Ga2AlP2As (P3m1) (-1% [1-100] uniaxial strain) was studied in PBEsol, where its mean transverse strain equals 0.240 %.
ordered In0.5Al0.5As (P3m1) (+1.2% [0001] uniaxial strain) was studied in PBEsol, where its mean transverse strain equals -0.254 %.
ordered Hf0.75Zr0.25O2 (I-42m) (-3% [001] uniaxial strain) was studied in PBEsol, where its mean transverse strain equals 0.360 %.
HfNi2Si2 (I4/mmm) (+1% [001] uniaxial strain) was studied in PBEsol, where its mean transverse strain equals -0.392 %.
Within r2SCAN+rVV10, Pb4Sb2S5Te2 (R-3m) (-0.8% [1-100] uniaxial strain) is found to have a mean transverse strain of 0.262 %.
Within PBEsol, SrBi2O6 (P-31m) (-1.5% uniaxial strain along [0001]) is found to have a mean transverse strain of 0.279 %.
Ti4C3 (R3m) (-1% [0001] uniaxial strain) was studied in PBEsol, where its mean transverse strain equals 0.163 %.
Within LDA, Li2N2S3O3 (C2) (+2% [100] uniaxial strain) is found to have a mean transverse strain of -0.426 %.
ZnFeSe2 (P-4m2) (+1% [001] uniaxial strain) was studied in rev-vdW-DF2, where its mean transverse strain equals -0.192 %.
PdAuSn2 (P-3m1) (+1% [0001] uniaxial strain) was studied in PBEsol, where its mean transverse strain equals -0.354 %.
Within PBEsol, SrPbZrTiO6 (P4mm) (+3% [001] uniaxial strain) is found to have a mean transverse strain of -0.798 %.
TaNbN (P3m1) (-1% [0001] uniaxial strain) was studied in PBEsol, where its mean transverse strain equals 0.340 %.
Within PBE, CsRbHfF6 (P3m1) (+3% [11-20] uniaxial strain) is found to have a mean transverse strain of -0.871 %.
Within PBEsol, La2O2Se (lanthanum oxyselenide) (P-3m1) (-2% [0001] uniaxial strain) is found to have a mean transverse strain of 0.619 %.
Within r2SCAN, Bi2RuFeO6 (R3) (+0.8% [0001] uniaxial strain) is found to have a mean transverse strain of -0.184 %.
Ce2Ru3Pt3B4 (P6/mmm) (-0.75% uniaxial strain along [0001]) was studied in PBEsol, where its mean transverse strain equals 0.256 %.
TlInClBr (P4mm) (-1% [001] uniaxial strain) was studied in PBE, where its mean transverse strain equals 0.093 %.
Within PBEsol, Ba2H3NO6 (P-62m) (-1% uniaxial strain along [0001]) is found to have a mean transverse strain of 0.249 %.
Within r2SCAN, ordered Sc0.5Al0.5N (P3m1) (+1.5% [0001] uniaxial strain) is found to have a mean transverse strain of -0.473 %.
Within PBE, Cr2Fe2C (P4/mmm) (+1% [001] uniaxial strain) (remark: doubtful) is found to have a mean transverse strain of -0.137 %.
NaTi2O3 (P-3m1) (-1.2% [11-20] uniaxial strain) was studied in PBE, where its mean transverse strain equals 0.341 %.
CoNiTe2 (P-3m1) (+1% uniaxial strain along [0001]) was studied in PBE, where its mean transverse strain equals -0.295 %.
Within PBE, beta-tin nitride (-0.75% [0001] uniaxial strain) is found to have a mean transverse strain of 0.197 %.
ordered Sn0.1Si0.4Ge0.5 (I-4m2) (+1% [110] uniaxial strain) was studied in PBEsol, where its mean transverse strain equals -0.277 %.